Calculated properties

gallium monoarsenide, N_As–Vac_As, C1 geometry, q = -1
functional: r2SCAN
mean distance from N to 4 Ga neighbours (for the defect's N, 64-site cell, one k-point): 2.080 Å
net spin moment: 0 μB